DFT results

## RbLiCdTe2 [I-4m2]
optPBE-vdW results
m_h* (harmonic average over directions): 0.410 mₑ

## LaScZn4 [P6/mmm]
PBEsol results
DOS within ~0.2 eV of E_F: 0.963 states/eV per atom
Voigt–Reuss–Hill shear modulus: 38.09 GPa
Hill-averaged Young's modulus: 97.77 GPa
elastic modulus C11: 155.9 GPa
elastic modulus C12: 49.29 GPa
elastic modulus C13: 38.94 GPa

## Li2Sr2BrCl5 [P1]
HSE06 results
V/N: 26.7 Å³ per atom

## In4NP2As [Amm2]
PBEsol results
frequency of the lowest Γ-point optical mode (negative values denote imaginary frequencies): 37.62 cm⁻¹

## L1₁-ordered PtCu
r²SCAN+SOC results
formation energy from the elements: -0.17 eV atom⁻¹

## ZrTi [P-6m2], 3/3 SL
HSE06 results
calculated E_gap: 0.00 eV

## LaIn2 [Fd-3m]
AM05 results
calculated E_gap: 0.00 eV

## Ga2AlNP2 [Imm2], under 8 GPa pressure
PET-OMat-S (machine-learned potential) results
κ_l,avg (300 K): 39.35 W m-1 K-1
mean κ_lat of the monoisotopic crystal at T = 300 K: 40.44 W m-1 K-1

## CaAu2Al [P6_3/mmc]
PBEsol results
calculated E_gap: 0.00 eV

## Au3Al2GaSe6 [C2/m]
HSE06 results
calculated E_gap: 1.44 eV

## Hg4S3Te [Pmn2_1]
Stillinger-Weber (force field) results
V/N: 27.0 Å³ per atom

## Rb4HCl2Br [P2/m]
PET-OMAD-S (machine-learned potential) results
frequency of the lowest Γ-point optical mode (negative values denote imaginary frequencies): 33.84 cm⁻¹

## Ir3Pb2Al [P4/mmm], at the lattice parameters of Ir3Ga2Al
HSE06 results
DOS within ~0.2 eV of E_F: 0.612 states/eV per atom

## Hf3TaPd2Sb6 [Fmm2]
PET-MAD-S 1.6 (machine-learned potential) results
V/N: 21.7 Å³ per atom

## Ca2Rh3As [R-3m], ε_biax = -1% in the (0001) plane
r²SCAN results
DOS within ~0.2 eV of E_F: 0.469 states/eV per atom
energy difference ΔE with respect to the unstrained lattice: 2.442 meV/atom
mean in-plane stress σ_∥ (positive = tensile): -2.325 GPa

## Li2Zn2PSb [R3m]
PBEsol results
elastic modulus C44: 36.44 GPa
Poisson's ratio (Voigt–Reuss–Hill average): 0.237
polycrystalline longitudinal elastic wave velocity v_l: 4.764 km s⁻¹
isotropic aggregate V_S: 2.797 km s⁻¹
elastic-constant Debye temperature T_D: 352.4 K

## BaGa4Si3 [P4/mmm]
r²SCAN+SOC results
formation energy from the elements: -0.12 eV atom⁻¹

## MgGa2S3Se [P1]
PBEsol results
effective mass of electrons: 0.23 mₑ

## MgAl2SiO6 [R-3]
SCAN+rVV10 results
m_h* (harmonic average over directions): 1.921 mₑ

## Cu2ZnSiSe2Te2 [C2]
r²SCAN+rVV10 results
effective mass of electrons: 0.11 mₑ

## Ba2Sb [I4/mmm], under uniaxial strain of -1.5% in the [110] direction
HSE03 results
remark: doubtful
DOS within ~0.2 eV of E_F: 0.444 states/eV per atom

## Ag2CdGeTe4 [I-42m]
PET-MAD-S 1.6+D3(BJ) (machine-learned potential) results
V/N: 31.7 Å³ per atom

## FeRhCoSi [F-43m], under uniaxial strain of -1% in the [001] direction
rev-vdW-DF2 results
DOS within ~0.2 eV of E_F: 1.441 states/eV per atom
average v_F: 1.931 10⁵ m/s
DOS spin polarization near E_F: -70.69 %
highest spin moment of any atom: 2.786 Bohr magnetons
energy difference ΔE with respect to the unstrained lattice: -0.462 meV/atom
uniaxial stress (tension positive): 0.760 GPa

## Na2MgSnSe4 [I-4], under 2 GPa pressure
r²SCAN+D3(BJ)-ATM results
V/N: 26.0 Å³ per atom